crystal & space group & system & theory & result \\
\hline
SnSb2Te4 & R-3m & - & r2SCAN+rVV10 shifted to the HSE06 gap & ordinary-ray index of refraction at a wavelength of 589 nm 4.22; refractive index along the c axis at 589 nm 4.50 \\
MgNi2SbO6 & R3 & 121Sb Mössbauer spectrum & DFT (r2SCAN) & Sb isomer shift δ (vs. InSb) 7.35 mm/s; quadrupole coupling eQV_zz at the Sb site -0.94 mm/s; Vzz(Sb) 2.15 ×10²¹ V/m²; EFG asymmetry (Sb) 0.00 \\
ordered LaGa1.5Al2.5 & Ibam & - & DFT (r2SCAN) & Re(ε) at 633 nm -4.2; imaginary part of the dielectric function at 633 nm 27 \\
K2Li2USe4 & C2/m & - & r2SCAN+rVV10 & net magnetic moment μ 0.22 μ_B/atom \\
Pb2SbAt & R-3m & - & r2SCAN+rVV10 & per-atom electron population of the occupied Pb(6s) states 1.9; mean energy of the filled lead 6s states measured from the Fermi level -8.62 eV; per-atom electron population of the occupied Pb(6p) states 1.9; mean energy of the filled lead 6p states measured from the Fermi level -3.63 eV; per-atom electron population of the occupied Sb(5s) states 1.6; mean energy of the filled antimony 5s states measured from the Fermi level -9.42 eV \\
C10H8AgClN2 & C2/c & - & r2SCAN+rVV10 & per-atom electron population of the occupied Ag(4d) states 9.9; normalized first moment of the occupied Ag 4d projected density of states about the VBM -2.07 eV; per-atom electron population of the occupied C(2p) states 2.6; normalized first moment of the occupied C 2p projected density of states about the VBM -5.95 eV; per-atom electron population of the occupied N(2p) states 3.3; normalized first moment of the occupied N 2p projected density of states about the VBM -5.15 eV \\
Ca2NpO4 & Pbam & - & DFT (r2SCAN) & splitting between the top valence band and the next same-spin band 0.00 eV \\
Ba3MgFe2O9 & P-3m1 & - & r2SCAN+U & bulk-to-shear modulus ratio 1.61; longitudinal sound velocity 6.03 km/s; shear-wave speed cs 3.52 km/s; average acoustic velocity 3.90 km/s; characteristic Debye temperature Θ 500 K; minimum lattice thermal conductivity 1.3 W/m·K \\
CsHgBr3 & Pm-3m & - & r2SCAN+rVV10 & mean Bader charge on cesium atoms 0.87 e; mean Bader charge on mercury atoms 0.74 e; mean Bader charge on bromine atoms -0.54 e \\
NaPuWO4(SO4) & I-4 & - & DFT (r2SCAN) & Pu spin moment magnitude (with SOC) 4.28 Bohr magnetons; total spin moment (SOC included) 4.84 μB per formula unit \\
Y2Pt4ZnGe3 & P-4m2 & - & DFT (r2SCAN) & plasma frequency 4.46 eV; root-mean-square Fermi velocity 5.57 ×10⁵ m/s; product of electrical resistivity ρ and carrier mean free path λ 14.1 ×10⁻¹⁶ Ω m²; ħω_p,min 3.22 eV; plasma frequency along the direction where it is highest 4.96 eV; best-axis ρλ 11.2 ×10⁻¹⁶ Ω m² \\
HgMn4Cl8 & C2/m & - & r2SCAN+U & calculated minimum direct band gap 2.70 eV; calculated energy gap including spin-orbit interaction 2.52 eV \\
CdTiTeO6 & P-31c & - & DFT (r2SCAN) & bandgap (r2SCAN, SOC not included) 2.81 eV \\
ScNiAl & Pnma & - & DFT (r2SCAN) & worst-axis ρ0λ 23.9 ×10⁻¹⁶ Ω m² \\
FrLiMgSe2 & I-4m2 & - & r2SCAN+rVV10 & in-plane (ab) hole effective mass 2.6 m_0; hole effective mass along [001] 2.1 m_0 \\
Sc4C3 & I-43d & - & DFT (r2SCAN) & mean Bader charge on scandium atoms 1.66 e; mean Bader charge on carbon atoms -2.21 e \\
BaY2TiN4 & Cmcm & - & hybrid DFT (HSE06) & calculated minimum direct band gap 2.46 eV; calculated energy gap including spin-orbit interaction 2.18 eV \\
NbFe4Pt & F-43m & - & DFT (r2SCAN) & single-crystal elastic constant C11 299 GPa; single-crystal elastic constant C12 152 GPa; single-crystal elastic constant C44 122 GPa \\
InZr4S8 & R-3m & - & r2SCAN+rVV10 & unscreened intraband plasma energy 1.98 eV; minimum unscreened plasma energy over polarizations 0.83 eV; position of the lowest plasmon resonance 18.58 eV; αs (opaque sample) 71 %; visible light transmittance of a 10 nm film 57 %; width of the hyperbolic region 0.12 eV \\
Ta4Cr2C3P3 & C2/c & - & DFT (r2SCAN) & magnetization 0.34 T; spin polarization ratio at the Fermi level 36 % \\
Ti2Fe3Sn & P63/mmc & - & DFT (r2SCAN) & σ_abs/V for a small spherical nanoparticle in water at λ = 400–700 nm 14 μm²/μm³; σ_abs/V for a small spherical nanoparticle in water at λ = 700–1350 nm 4.2 μm²/μm³ \\
Ag2Ga3 & C2/c & - & DFT (r2SCAN) & calculated energy band gap 0.00 eV \\
NaAcNbN3 & C2/c & - & DFT (r2SCAN) & Vzz(Nb) 9.71 ×10²¹ V/m²; EFG asymmetry (Nb) 0.83; Nb quadrupolar coupling constant CQ (absolute value) 75.1 MHz; highest Nb NQR frequency 11.8 MHz \\
Sr4Cu3Ag & Pmm2 & - & DFT (r2SCAN) & 4d-projected local density of states at the Fermi level per eV per strontium atom 0.68; 3d-projected local density of states at the Fermi level per eV per copper atom 0.058; 4d-projected local density of states at the Fermi level per eV per silver atom 0.034 \\
ScTi2Pd8 & C2/m & - & DFT (r2SCAN) & mean imaginary dielectric constant ε₂ due to interband transitions at wavelengths of 800 to 2500 nm 39 \\
Sr2MnFeO6 & Fm-3m & - & r2SCAN+U & d ln μ/d ln V of the magnetic moment μ 0.74; incompressibility K 148 GPa \\
behierite (TaBO4) & - & - & GW (G0W0@r2SCAN) & calculated minimum direct band gap 5.66 eV; VBM quasiparticle weight Z 0.77; quasi-particle pole strength at the conduction band bottom 0.81; calculated energy gap including spin-orbit interaction 5.62 eV; calculated smallest direct gap including spin–orbit coupling (SOC) 5.66 eV \\
PdZn5 & Pmmn & - & DFT (r2SCAN) & reflectivity for light of wavelength 450 nm 67 %; reflectivity for light of wavelength 550 nm 72 %; reflectivity for light of wavelength 633 nm 75 %; reflectivity for light of wavelength 650 nm 76 % \\
MgNiPdSn & F-43m & tin-119 Mössbauer spectra & DFT (r2SCAN) & isomer shift (IS) at the Sn site relative to CaSnO3 or SnO2 1.35 mm/s; electric quadrupole splitting at the tin nucleus 0.00 mm/s \\
La2AgSb & P4/mmm & - & r2SCAN+rVV10 & worst-axis ρ0λ 24.0 ×10⁻¹⁶ Ω m²; degree of transport spin polarisation -12 % \\
BaPdAs & I41md & - & r2SCAN+rVV10 & plasma frequency 3.13 eV; root-mean-square Fermi velocity 4.22 ×10⁵ m/s; product of electrical resistivity ρ and carrier mean free path λ 22.3 ×10⁻¹⁶ Ω m²; ħω_p,min 2.44 eV; plasma frequency along the direction where it is highest 3.42 eV; best-axis ρλ 18.6 ×10⁻¹⁶ Ω m² \\
LaMg3Ge2 & C2/m & - & DFT (r2SCAN) & shortest Ge–Ge distance 2.53 Å; Mg–Ge nearest-neighbor distance 2.68 Å; La–Ge nearest-neighbor distance 3.19 Å \\